First-principles data

Compound, System, Theory, ⁶⁹Ga quadrupole coupling constant [MHz], EFG asymmetry (V_xx − V_yy)/V_zz, Atomic spin population (Voronoi partitioning) [electrons], N_s↑ − N_s↓ in the atom's PAW sphere [electrons], N_p↑ − N_p↓ in the atom's PAW sphere [electrons], N_d↑ − N_d↓ in the atom's PAW sphere [electrons]
wurtzite GaN, "Ti interstitial defect (Ti_i), charge +3, spin 1/2, about Cs symmetry, nucleus: Ga with 4 N at 1.91 to 2.01 Å, 2.81 Å from the atom with the most spin", hybrid DFT (HSE06), 25.1, 0.79, 0.006, 0.002, -0.003, 0.005